Simulation summary

[DFT-r2SCAN] Cr2CdC (space group No. 8), spins parallel (remark: doubtful): maximum site-projected spin moment = 1.642 μ_B
[DFT-PBEsol] Cr4AgZnO8 (space group F-43m) (remark: doubtful: two programs disagree under PBEsol): maximum site-projected spin moment = 2.376 μ_B
[HSE06+D3(BJ)] V3ZrS3Se5 (space group Cm): maximum site-projected spin moment = 1.610 μ_B
[HISS] CaRuPb2O6 (space group No. 146), R3 order with 43% unlike pairs: maximum site-projected spin moment = 1.831 μ_B
[DFT-HSE06] Mg4NiO5 (space group No. 12), spins up-up-down: maximum site-projected spin moment = 1.701 μ_B, magnetic energy difference E − E(FM start) = 2.954 meV per Ni atom
[DFT-r2SCAN] TlCrIO6 (space group No. 5), spins up-up-down: maximum site-projected spin moment = 2.028 μ_B, energy relative to the ferromagnetically initialized state = -5.489 meV per Cr atom
[DFT-PBEsol] Y2MnZrS6 (space group No. 146), spins 120° spiral: maximum site-projected spin moment = 4.140 μ_B, E − E(FM start) = -15.09 meV per Mn atom
[PBE0] Fe2P2O7 (space group C2/m), +1% uniaxial strain along [010]: maximum site-projected spin moment = 3.521 μ_B